a-InGaZnO₄ at a low density of 5.53 g/cm³, O atom (bonded to 1 In, 1 Ga and 2 Zn; 2.47 Å from the defect) at interstitial H (charge -1; as H on metal; nearest metals Zn at 1.6 Å, Zn at 1.7 Å, In at 3.2 Å, In at 3.4 Å and Zn at 3.4 Å)
functional: r2SCAN meta-GGA
remark: such values missed their lab check; a learned potential made the glass; usually not the lowest form at this charge
oxygen-17 quadrupolar coupling C_Q: 2.89 MHz
ηQ: 0.58